With PBEsol, we obtain for the band of the Si-O stretch of O bonded to Si and Zr (one mode per cell) at the reacting site before the step Zr-O-H* + HfCl4 → Zr-O-HfCl3* + HCl (earlier: ZrCl4 binds at O-H and loses Cl as HCl, then H2O replaces the grafted group's Cl with OH, releasing HCl (three times)) on α-cristobalite SiO2(101) surface with 4.9 single silanol groups per nm² (slab model with a cell area of 1.6 nm²) (remark: not checked against measurements) an IR intensity per cell from the dynamic dipole normal to the surface of 420 km/mol.
Calculations on SiH2Cl on Co/Si-terminated CoSi(100) + 1.3 iPr-amd/nm² precoverage (1.56 nm² cell, iPr-amd: N,N'-diisopropylacetamidinate) with rev-vdW-DF2 (remark: this method missed its lab check on clean surfaces; the clean surface's cell may differ in width) yield a change in adsorption energy relative to the clean surface (positive = weaker binding) of -0.19 eV.
Calculations on Te_{As}-V_{In} in CuAu-type InGaAs2 (In and Ga in alternate (001) planes (the real alloy is mostly random), charge -2, atom: Te with 2 Ga at 2.68 Å and 1 In at 2.81 Å, part of the defect) with HSE06 ΔSCF on r²SCAN geometries (remark: such values missed their lab check, which had only other elements; one k-point can split like atoms by about 0.3 eV) yield a Te 3d BE shift referenced to the tellurium-on-arsenic defect with charge +1 of -1.01 eV.
Calculations on an O atom (bonded to 2 In, 1 Ga and 1 Zn at 1.93 to 2.21 Å) in amorphous In-Ga-Zn oxide (In:Ga:Zn = 3:2:1) (defect-free, quenched sample 5) with LAK on r²SCAN geometries (remark: such values missed their lab check; a learned potential made the glass) yield a nuclear quadrupole coupling constant C_Q of ¹⁷O of 2.71 MHz.
Calculations on S substituting for Ge at the Lomer dislocation in Ge (germanium) (Fd-3m, No. 227) (Burgers vector 1/2⟨110⟩, line along ⟨110⟩, glide plane (001), core structure: 5/7 ring, one defect per 16.1 Å of line) with HSE06 on r²SCAN geometries (remark: not checked against measurements; an electronic state is unsure; the crystal between the cell's cores is strongly sheared) yield a thermodynamically stable defect charge state at the core, E_F at 12% of the band gap above the VBM of 2 e, a lowest-formation-energy charge state in the bulk crystal, E_F − E_V = 12% of E_g of 2 e, a bulk defect level (+2/+1) above E_v of 0.33 eV and a bulk defect level (+1/0) above E_v of 0.44 eV.
With LAK + Landauer transport, we obtain for Si at the Σ9 symmetric tilt GB in fcc Ir with boundary plane (114) and tilt axis [1-10] (occupying Ir lattice sites, 0.8 solutes per nm²) (remark: the same calculation in r2SCAN missed its lab check on pure metals' clean boundaries; a lower structure may exist; may not be converged) a segregation-induced change in GB specific resistance of 0.032 fΩ m², a specific resistance of 0.602 fΩ m², an electron reflection coefficient R (mean) of 54.8 % and a Landauer–Büttiker conductance per unit area of 0.9102 ×10¹⁵ S/m².
Calculations on Co on Hf's site in HfSiO4 (I41/amd) (charge -3, spin 1, about C2v symmetry, nucleus: Si with 4 O at 1.59 to 1.64 Å, 3.77 Å from the atom with the most spin, mean of 2 alike) with DD-PBE0 on HSE06 geometries (remark: the isotropic part lacks core polarization) yield a Si-29 contact hyperfine constant of -0.83 MHz and an anisotropic HF interaction constant b for ²⁹Si (defined by A∥ = a + 2b) of -0.33 MHz.
With PW6B95-D3(BJ)//ωB97X-D3(BJ), we obtain for the gas-phase ligand exchange Sc(Me-amd)Cp2 + SiH2Cl2 → ScCp2Cl + SiH2ClN(C(CH3)(NCH3))(CH3) (Me-amd: N,N'-dimethylacetamidinate) (remark: not checked against measurements) a relative enthalpy ΔH of the singlet TS in step 2 of 2 at 298 K (separated reactants as zero) of 2.6 kJ/mol.
With r²SCAN+rVV10, we obtain for the etch step (*Si)2SiBr2 + Br2(g) → (*Si)SiBr3 + *SiBr (Br2 breaking the Si-Si back bond; once the site has reacted with 1 HBr) on Si(100)-(2×1), with one H on each dimer atom (1.18 nm² cell) a post-reaction outward dipole of the simulation cell minus that of the pre-reaction surface (any gas-phase product excluded) of -0.19 e Å.
Calculations on polar orthorhombic Pca2₁ HfO2 with an O vacancy at the 180° domain wall on (010) (with the tetragonal pattern kept and the polar layers in register, at -2% biaxial strain across the polar axis, charge +2, defect at (0.25, 0.75, 0.25) of the non-polar parent's cell, 3-fold O site, one defect per 52 Å² of wall, wall moving with oxygen staying in its cation tetrahedron) with PBEsol on r²SCAN+rVV10 geometries (remark: not checked against measurements) yield a ΔE‡ for motion of the undefected domain wall, same area of wall of 0.131 eV.
With a mean-field microkinetic model on r²SCAN+rVV10//rev-vdW-DF2 (worse than guessing on published processes), we obtain for thermal ALD of Mo on Mo(111) using MoO2Br2 and Al(CH3)3 (doses: 10 Pa for 2 s then 100 Pa for 10 s, with 5 s purges) (remark: this model missed its lab check; a real surface may go on oxidising; saturation is unsure, as dense layers rebuild the surface; no growth of Mo, with solid C favoured; that may be false, as this functional puts deposition too far uphill) a net GPC (Mo, 100 °C) of 0.00 atoms/nm² and a net GPC (Mo, 200 °C) of 0.00 atoms/nm².
With r2SCAN, we obtain for a Nb_{Mg} center in magnesium aluminate spinel (remark: the spin is unsure) an unpaired-spin count for q = +3 of 0.0, an unpaired-spin count for q = +2 of 1, an unpaired-spin count for q = +1 of 2, an unpaired-spin count for q = 0 of 3, an unpaired-spin count for q = -2 of 3 and an on-site magnetic moment of Nb in the +2 charge state, integrated over the PAW sphere of 0.79 μ_B.
With ωB97M-V//ωB97X-D3(BJ), we obtain for gaseous WCl5(NEt2) (name: pentachloro(diethylamido)tungsten) (remark: not checked against measurements; far from the other functionals) an EA (vertical) of 3.69 eV, an electron affinity E(optimized neutral) − E(optimized anion) of 3.92 eV and a VDE (anion) of 4.06 eV.
With RPBE-D3//r²SCAN+rVV10, we obtain for Si2Cl6 on a free-standing WSe2 monolayer (not dissociated, surface concentration 0.66E14 cm-2) (remark: not checked against measurements) an E_slab+ads − E_slab − E_ads,free of -0.57 eV.
Calculations on gaseous TiH2 (name: titanium dihydride) with binary-encounter-Bethe (BEB) theory on G0W0 levels//ωB97X-D3(BJ) (remark: not checked against measurements) yield an electron-impact ionisation rate coefficient for Maxwellian electrons at kT = 2 eV of 4.9e-16 m³/s, an electron-impact ionisation rate coefficient for Maxwellian electrons at kT = 3 eV of 3e-15 m³/s, an electron-impact ionisation rate coefficient for Maxwellian electrons at kT = 5 eV of 1.4e-14 m³/s and an electron-impact ionisation rate coefficient for Maxwellian electrons at kT = 10 eV of 5.6e-14 m³/s.
Calculations on a K-on-Zn substitution in zincite (ZnO) (charge state -1) with r2SCAN yield a smallest eigenvalue of the on-site force-constant matrix of K of 7.2 eV/Å², an on-site IFC of K (intermediate axis) of 7.3 eV/Å² and an on-site force constant of K along the stiffest direction of 7.3 eV/Å².
Calculations on the F_O defect in amorphous InGaZnO4 with a low mass density of 5.24 g cm⁻³ (at the oxygen site bound to zinc at 2.02 and 2.04 Å and to indium at 2.22 and 2.23 Å prior to defect formation) with HSE06 (relaxed in HSE06) (remark: a learned potential made the glass; not checked against measurements; one site in one model) yield a Fermi level, counted upwards from the conduction band minimum, at which the ion takes two electrons and parts into a neutral O vacancy and a distant ion (charge +1) of 0.61 eV.
Calculations on an O atom (bonded to 2 In and 2 Zn; 3.65 Å from the defect) at an O vacancy holding two H (charge +2; as one H on metal and a hydroxyl; the missing O was bonded to 4 Zn; nearest metals Zn at 1.9 Å, Zn at 2.0 Å, Zn at 2.2 Å, Zn at 2.4 Å and Zn at 2.7 Å) in amorphous In-Zn-O with In:Zn = 1:5 with r2SCAN (remark: such values missed their lab check; a learned potential made the glass) yield a nuclear quadrupole coupling constant C_Q of ¹⁷O of 1.81 MHz and an EFG tensor asymmetry of 0.55.
With r²SCAN on HSE06 geometries, we obtain for As_{Ga}-H_{i} in GaAs (gallium arsenide) (charge 0, spin 1/2, about C3v symmetry, nucleus: Ga with 4 As at 2.45 to 2.46 Å, 6.05 Å from the atom with the most spin, mean of 6 alike) (remark: this charge is never the stable one; the isotropic part lacks core polarization; in a test radical the isotropic part was over 25% off the all-electron value) a ⁶⁹Ga isotropic hyperfine coupling of 37.9 MHz and an axial hyperfine coupling constant b of ⁶⁹Ga (with A∥ = a + 2b) of 1.41 MHz.
With harmonic transition-state theory on RPBE//rev-vdW-DF2, we obtain for scission of surface-bound SiFCH3 into surface-bound CH3 and SiF on Pt(111) a decadic logarithm of the forward rate coefficient in s⁻¹ at 200 °C of 4.4, a decadic logarithm of the forward rate coefficient in s⁻¹ at 300 °C of 5.7, a decadic logarithm of the forward rate coefficient in s⁻¹ at 400 °C of 6.7 and a log10 of the reverse rate constant in s⁻¹ at 300 °C, per site at unit coverages of 4.8.
Calculations on HCOO adsorbed on the MeCp-precovered Rh(211) surface (1.7 MeCp/nm²) (periodic surface cell of 1.78 square nanometres) with r²SCAN+rVV10//rev-vdW-DF2 (remark: the same calculation in rev-vdW-DF2 missed its lab check on clean surfaces; the layer has a lower arrangement that the search missed; the slab's lower magnetic state isn't used) yield an E_f [H2O(g)/CH4(g)/H2(g) reference] of 0.65 eV.
With G0W0@ωB97X-D3(BJ)//ωB97X-D3(BJ), we obtain for gaseous FeBr2(CO) (name: dibromo(carbonyl)iron) (remark: not checked against measurements) a vertical ionization energy from occupied level 19 (counted from the HOMO, degenerate levels as one) of 37.4 eV.
With PBEsol, we obtain for the band of the N-H stretch of hydrogen-bonded NH2 bonded to Hf and Si (one mode per cell) at the reacting site after the step N-H* + Hf(NMe2)4 → N-Hf(NMe2)3* + HNMe2 on β-Si3N4(10-10) (NH2: 4.5 nm⁻², NH: 4.5 nm⁻²) (slab model with a cell area of 1.3 nm²) (remark: such values missed their lab check in r2SCAN+rVV10; the product may have lower forms) a harmonic normal-mode frequency of 2961 1/cm.
With rev-vdW-DF2//r²SCAN+rVV10, we obtain for the reaction In* + 3 F* + CH3SH(g) → In vacancy + InF2(SCH3)(g) + HF(g) at a top In atom (originally bonded to 6 F) on InF3(01-12) (in-plane supercell area: 1.17 nm2) (remark: r2SCAN+rVV10 missed its lab check on which materials etch) an overall energy of reaction per atom etched of 3.76 eV.
Calculations on polar orthorhombic (Pca21) Hf0.5Zr0.5O2 with Lu on 6.25% of the cation sites and compensating vacancies on 1.56% of the O sites (Hf15Zr15Lu2O63 SQS (one configuration), (001) film strained biaxially by +2%, collective polarization reversal with role reversal of polar and spacer layers) with r²SCAN+rVV10 yield a mean anion displacement relative to the cations of 0.495 Å and an effective charge of an anion over its travel of -1.87 e.
With ωB97M-V//r²SCAN+rVV10, we obtain for the reaction Ni(C2H5)* + Cl* → NiCl(C2H5)(g) at the added Ni atom (originally bonded to 4 Cl) on NiCl2(10-14) with an extra NiCl2 formula unit (in-plane supercell area: 1.44 nm2) (remark: not checked against measurements; another spin state is close in energy) an energy change on desorption of the etch product of 1.65 eV.
With r²SCAN+rVV10//rev-vdW-DF2, we obtain for the reaction Ru(cymene)(tmm)* → Ru(cyclo[C(CH(CH3)2)CHCHC(CH2)CHCH])(tmm)* + H* on Ru(0001) precovered with 1.9 tmm per nm² (1.59 nm² cell, cymene: p-cymene, tmm: trimethylenemethane) (remark: the same calculation in rev-vdW-DF2 missed its lab check on clean surfaces' barriers; the barrier may be too high, as the path starts above the reactants' lowest state; any barrier to entering the layer is left out) a transition-state energy relative to the gas-phase reactant of -0.75 eV.
Calculations on the reaction SiH3CH3* → CH3* + SiH3* on Si-terminated IrSi(011) (axes b < a < c) precovered with 5.1 F per nm² (1.57 nm² cell) with harmonic transition-state theory on optB88-vdW//rev-vdW-DF2 (remark: the same calculation in rev-vdW-DF2 missed its lab check on clean surfaces' barriers; it may split as it lands; the barrier may be too high, as the path starts above the reactants' lowest state; the surface itself rearranges; the layer rearranges into a higher form than its reference, and a lower one may exist) yield a decadic logarithm of the forward rate coefficient in s⁻¹ at 200 °C of -19.2, a decadic logarithm of the forward rate coefficient in s⁻¹ at 300 °C of -13.7 and a decadic logarithm of the forward rate coefficient in s⁻¹ at 400 °C of -9.8.
Calculations on a pair of substitutional Ta and S atoms on the Cu sublattice of Cu (copper) (Fm-3m, No. 225) (supercell of 108 sites, relaxed pair distance 5.06 Å, unrelaxed 5.05 Å, 1 shared host neighbour) with PBEsol on rescaled r²SCAN geometries (remark: the same calculation in r2SCAN missed its lab check on indium's pairs in Cu and Ag; the interaction reaches far, so further shells and periodic images may matter) yield an E_bind (> 0 attractive, < 0 repulsive) of 0.131 eV.
With HSE06 on r²SCAN geometries, we obtain for an O atom (bonded to 1 In, 1 Ga and 1 Zn; 1.82 Å from the defect) at interstitial H (charge +1; as a hydroxyl; nearest metals In at 2.4 Å, Zn at 2.6 Å, In at 2.6 Å, In at 2.9 Å and Ga at 3.0 Å) in amorphous In-Ga-Zn oxide (In:Ga:Zn = 3:1:1) (remark: such values missed their lab check; a learned potential made the glass) a nuclear quadrupole coupling constant C_Q of ¹⁷O of 4.27 MHz.
With RPBE, we obtain for a single B adatom on Ni(111) (remark: the same calculation in r2SCAN+rVV10 missed its lab check on barriers) an adatom migration barrier for hopping in the most favorable direction of 0.194 eV.
Calculations on Ir on Ga's site in beta-Ga2O3 (C2/m) (on the Ga site with 6 O neighbours at a mean 2.00 Å, net spin 2 μB at charge +2 and 1 μB at charge +1) with HISS (remark: this method missed its lab check) yield a trap level E_t − E_v (+2/+1) of 1.42 eV and a trap depth E_c − E_t (+2/+1) of 3.97 eV.